Q: What does HSE06@PBE give for the (11-20) surface of Al3P2As [P3m1] (9.8 Å thick film)?
A: The calculated E_gap is 1.57 eV.

Task: estimate the DFT-PBEsol result for In3Sn [Cm].
Answer: calculated E_gap 0.00 eV
As measured, In3Sn (I4/mmm) has a band gap of 0 eV (a metal, no gap).

Q: What does GW (G0W0@PBEsol) give for chalcopyrite AgGaS2 [I-42d]?
A: The calculated E_gap is 1.78 eV.
Experimentally, it has a band gap of 2.7 eV.

Task: estimate the PW91 result for a two-dimensional structure of PtS2.
Answer: calculated E_gap 1.73 eV

Task: estimate the DFT-PBE result for a film, in (0001) orientation, of Al (approx. thickness 12 Å, Co instead of the outermost Al).
Answer: calculated E_gap 0.00 eV

Q: What does DFT-HSE06 give for W3SnS4Se4 [P-6m2]?
A: The calculated E_gap is 0.00 eV.

Q: What does DFT-PBEsol give for the (11-20) surface of GaInSbAs [R3m] (8.6 Å thick film)?
A: The calculated E_gap is 0.83 eV.

Q: What does PBE+D3 give for a film, in (100) orientation, of ordered Ga0.8Al0.2P (thickness ≈ 9 Å, indexed as {310} in the underlying cubic cell, B substituted for the outermost Ga)?
A: The calculated E_gap is 0.89 eV.